DFT results

Ba11P10 [Immm] was studied in r²SCAN+rVV10 shifted to the HSE06 gap, where its calculated onset above band gap equals 0.27 eV, its onset of direct absorption at 10 per μm equals 2.00 eV, its direct absorption at 589 nm equals 15 per μm and its efficiency of an ideal solar cell 0.5 μm thick by direct absorption equals 26.5 %. Within r²SCAN shifted to the HSE06 gap + SOC, UTl2S4 [Pbam] is found to have a calculated onset above band gap of 0.28 eV, an onset of direct absorption at 10 per μm of 1.95 eV, a direct absorption at 589 nm of 13 per μm and an efficiency of an ideal solar cell 0.5 μm thick by direct absorption of 25.2 %. Within r²SCAN+U shifted to the HSE06 gap, TiHfMnO6 [P42nm] is found to have a calculated onset above band gap of 0.65 eV, an onset of direct absorption at 10 per μm of 3.48 eV, a direct absorption at 589 nm of 0.00 per μm and an efficiency of an ideal solar cell 0.5 μm thick by direct absorption of 3.3 %. Cs8Sb2Te [Immm] was studied in r²SCAN+rVV10 shifted to the HSE06 gap, where its calculated onset above band gap equals 0.47 eV, its onset of direct absorption at 10 per μm equals 2.10 eV, its direct absorption at 589 nm equals 10 per μm and its efficiency of an ideal solar cell 0.5 μm thick by direct absorption equals 20.7 %. Within r²SCAN+rVV10 shifted to the HSE06 gap, TeSe2 [R-3m] is found to have a calculated onset above band gap of 0.44 eV, an onset of direct absorption at 10 per μm of 1.25 eV, a direct absorption at 589 nm of 45 per μm and an efficiency of an ideal solar cell 0.5 μm thick by direct absorption of 8.5 %. Within r²SCAN+rVV10 shifted to the HSE06 gap, U2AgLi3Te6 [C2/m] is found to have a calculated onset above band gap of 0.06 eV, an onset of direct absorption at 10 per μm of 1.38 eV, a direct absorption at 589 nm of 14 per μm and an efficiency of an ideal solar cell 0.5 μm thick by direct absorption of 31.6 %. DyLiSe2 [R-3m] was studied in r²SCAN shifted to the HSE06 gap (remark: 4f levels left out), where its calculated onset above band gap equals 1.25 eV, its onset of direct absorption at 10 per μm equals 3.62 eV, its direct absorption at 589 nm equals 0.00 per μm and its efficiency of an ideal solar cell 0.5 μm thick by direct absorption equals 0.5 %. CdTbRbTe3 [Cmcm] was studied in r²SCAN+rVV10 shifted to the HSE06 gap (remark: 4f levels left out), where its calculated onset above band gap equals 0.19 eV, its onset of direct absorption at 10 per μm equals 2.87 eV, its direct absorption at 589 nm equals 0.00 per μm and its efficiency of an ideal solar cell 0.5 μm thick by direct absorption equals 14.0 %. barium triselenide (BaSe3) [Pc] was studied in r²SCAN+rVV10 shifted to the HSE06 gap, where its calculated onset above band gap equals 0.04 eV, its onset of direct absorption at 10 per μm equals 2.22 eV, its direct absorption at 589 nm equals 7.6 per μm and its efficiency of an ideal solar cell 0.5 μm thick by direct absorption equals 30.2 %. Within r²SCAN+U shifted to the HSE06 gap, Ni5O8 [Imm2] is found to have a calculated onset above band gap of 0.42 eV, an onset of direct absorption at 10 per μm of 2.02 eV, a direct absorption at 589 nm of 12 per μm and an efficiency of an ideal solar cell 0.5 μm thick by direct absorption of 18.2 %. Within r²SCAN+rVV10 shifted to the HSE06 gap, La7Br12Cl [R-3] is found to have a calculated onset above band gap of 0.00 eV, an onset of direct absorption at 10 per μm of 0.36 eV, a direct absorption at 589 nm of 20 per μm and an efficiency of an ideal solar cell 0.5 μm thick by direct absorption of 3.5 %. In2Sn2S5 [C2/m] was studied in r²SCAN+rVV10 shifted to the HSE06 gap, where its calculated onset above band gap equals 0.07 eV, its onset of direct absorption at 10 per μm equals 1.96 eV, its direct absorption at 589 nm equals 11 per μm and its efficiency of an ideal solar cell 0.5 μm thick by direct absorption equals 17.6 %. MnMg2GdH8 [P-3m1] was studied in r²SCAN shifted to the HSE06 gap, where its calculated onset above band gap equals 0.65 eV, its onset of direct absorption at 10 per μm equals 2.90 eV, its direct absorption at 589 nm equals 0.00 per μm and its efficiency of an ideal solar cell 0.5 μm thick by direct absorption equals 9.7 %. Tl2GeCl4 [I4/mmm] was studied in r²SCAN+rVV10 shifted to the HSE06 gap, where its calculated onset above band gap equals 0.00 eV, its onset of direct absorption at 10 per μm equals 2.05 eV, its direct absorption at 589 nm equals 11 per μm and its efficiency of an ideal solar cell 0.5 μm thick by direct absorption equals 23.8 %. Within r²SCAN+rVV10 shifted to the HSE06 gap, AcPmS3 [Pnma] (remark: 4f levels left out) is found to have a calculated onset above band gap of 0.84 eV, an onset of direct absorption at 10 per μm of 3.32 eV, a direct absorption at 589 nm of 0.010 per μm and an efficiency of an ideal solar cell 0.5 μm thick by direct absorption of 8.6 %. Ag2Bi2O2SeS [P4mm] was studied in r²SCAN shifted to the HSE06 gap, where its calculated onset above band gap equals 0.35 eV, its onset of direct absorption at 10 per μm equals 2.39 eV, its direct absorption at 589 nm equals 4.4 per μm and its efficiency of an ideal solar cell 0.5 μm thick by direct absorption equals 21.6 %. Within r²SCAN shifted to the HSE06 gap, Na2Cr2SiSe6 [C2/m] is found to have a calculated onset above band gap of 0.29 eV, an onset of direct absorption at 10 per μm of 2.32 eV, a direct absorption at 589 nm of 0.00 per μm and an efficiency of an ideal solar cell 0.5 μm thick by direct absorption of 15.9 %. W2CuDyO8 [P-1] was studied in r²SCAN shifted to the HSE06 gap (remark: 4f levels left out), where its calculated onset above band gap equals 0.21 eV, its onset of direct absorption at 10 per μm equals 3.06 eV, its direct absorption at 589 nm equals 0.00 per μm and its efficiency of an ideal solar cell 0.5 μm thick by direct absorption equals 9.6 %. Within r²SCAN shifted to the HSE06 gap + SOC, W2CuBiO8 [P-1] is found to have a calculated onset above band gap of 0.10 eV, an onset of direct absorption at 10 per μm of 2.47 eV, a direct absorption at 589 nm of 1.7 per μm and an efficiency of an ideal solar cell 0.5 μm thick by direct absorption of 21.0 %. Within r²SCAN shifted to the HSE06 gap, olivine-type Mg2GeSe4 is found to have a calculated onset above band gap of 0.41 eV, an onset of direct absorption at 10 per μm of 3.26 eV, a direct absorption at 589 nm of 0.00 per μm and an efficiency of an ideal solar cell 0.5 μm thick by direct absorption of 5.8 %. Mn2CsF6 [Imma] was studied in r²SCAN+U shifted to the HSE06 gap, where its calculated onset above band gap equals 0.02 eV, its onset of direct absorption at 10 per μm equals 1.42 eV, its direct absorption at 589 nm equals 20 per μm and its efficiency of an ideal solar cell 0.5 μm thick by direct absorption equals 30.9 %. Within r²SCAN+rVV10 shifted to the HSE06 gap, CdSb2 [Pna21] is found to have a calculated onset above band gap of 0.11 eV, an onset of direct absorption at 10 per μm of 1.81 eV, a direct absorption at 589 nm of 28 per μm and an efficiency of an ideal solar cell 0.5 μm thick by direct absorption of 29.6 %. TiPdSe2 [C2/m] was studied in r²SCAN+rVV10 shifted to the HSE06 gap, where its calculated onset above band gap equals 0.07 eV, its onset of direct absorption at 10 per μm equals 1.23 eV, its direct absorption at 589 nm equals 50 per μm and its efficiency of an ideal solar cell 0.5 μm thick by direct absorption equals 30.7 %. Within r²SCAN+rVV10 shifted to the HSE06 gap, C10H12N6O [C2/c] is found to have a calculated onset above band gap of 0.54 eV, an onset of direct absorption at 10 per μm of 3.15 eV, a direct absorption at 589 nm of 0.00 per μm and an efficiency of an ideal solar cell 0.5 μm thick by direct absorption of 2.4 %. Within r²SCAN+rVV10 shifted to the HSE06 gap, Al2CdTe2Se2 [P1] is found to have a calculated onset above band gap of 0.20 eV, an onset of direct absorption at 10 per μm of 3.44 eV, a direct absorption at 589 nm of 0.00 per μm and an efficiency of an ideal solar cell 0.5 μm thick by direct absorption of 6.9 %. Within r²SCAN+rVV10 shifted to the HSE06 gap, scandium(III) telluride (Sc2Te3) [C2/c] is found to have a calculated onset above band gap of 0.88 eV, an onset of direct absorption at 10 per μm of 1.74 eV, a direct absorption at 589 nm of 29 per μm and an efficiency of an ideal solar cell 0.5 μm thick by direct absorption of 7.1 %. Bi3AsS3 [P21/m] was studied in r²SCAN+rVV10 shifted to the HSE06 gap, where its calculated onset above band gap equals 0.16 eV, its onset of direct absorption at 10 per μm equals 1.17 eV, its direct absorption at 589 nm equals 80 per μm and its efficiency of an ideal solar cell 0.5 μm thick by direct absorption equals 20.8 %. ZnGdFrTe3 [Cmcm] was studied in r²SCAN+rVV10 shifted to the HSE06 gap, where its calculated onset above band gap equals 0.18 eV, its onset of direct absorption at 10 per μm equals 2.74 eV, its direct absorption at 589 nm equals 0.00 per μm and its efficiency of an ideal solar cell 0.5 μm thick by direct absorption equals 15.2 %. AgBSe2 [Pna21] was studied in r²SCAN shifted to the HSE06 gap, where its calculated onset above band gap equals 0.23 eV, its onset of direct absorption at 10 per μm equals 3.41 eV, its direct absorption at 589 nm equals 0.00 per μm and its efficiency of an ideal solar cell 0.5 μm thick by direct absorption equals 5.4 %. Mn2Li12O9 [P1] was studied in r²SCAN+U shifted to the HSE06 gap, where its calculated onset above band gap equals 0.08 eV, its onset of direct absorption at 10 per μm equals 4.75 eV, its direct absorption at 589 nm equals 0.00 per μm and its efficiency of an ideal solar cell 0.5 μm thick by direct absorption equals 8.8 %. Within r²SCAN+U+rVV10 shifted to the HSE06 gap, WLiBr6 [C2/m] is found to have a calculated onset above band gap of 0.06 eV, an onset of direct absorption at 10 per μm of 1.62 eV, a direct absorption at 589 nm of 13 per μm and an efficiency of an ideal solar cell 0.5 μm thick by direct absorption of 31.3 %. C14H17ClN2O3 [P-1] was studied in r²SCAN+rVV10 shifted to the HSE06 gap, where its calculated onset above band gap equals 0.05 eV, its onset of direct absorption at 10 per μm equals 2.98 eV, its direct absorption at 589 nm equals 0.00 per μm and its efficiency of an ideal solar cell 0.5 μm thick by direct absorption equals 6.4 %.